Calculated properties

Formula & Space group & Case & Method & Remark & Ionisation energy [eV] \\
\hline
Bi$_{4}$Sb$_{2}$Se$_{4}$Te$_{5}$ & Cm & atomically thin sheet, 1-layer & rVV10 & doubtful & 5.45 \\
AgAlO$_{2}$ & - & (100) slab, thickness ~11 Å, Au replacing the outermost Ag atoms & HSE06 & - & 6.81 \\
Ba$_{2}$N$_{3}$P(110) surface & Cmcm & 10.9 Å thick layer & r2SCAN & - & 2.36 \\
CaCoH$_{6}$Li(110) surface & F$\bar{4}$3m & 7.1 Å thick layer & vdW-DF-C09 & - & 4.74 \\
In$_{2}$SSe$_{2}$ & - & tellurium substitutional on selenium (site 1 of 2) in a sheet, 1-in-8 replacement & HSE06 & - & 6.32 \\
Cu$_{2}$MgS$_{4}$Si(100) surface & I$\bar{4}$2m & 5.4 Å thick layer & r2SCAN & - & 5.60 \\
ordered Cd$_{0.6}$Zn$_{0.4}$Te(100) surface & I$\bar{4}$m2 & 4.5 Å thick layer & PBEsol & - & 5.30 \\
Zr₂Pt₂AlBi & I4̄2d & (110) facet, thickness t = 11.2 Å & HSE06 & - & 3.98 \\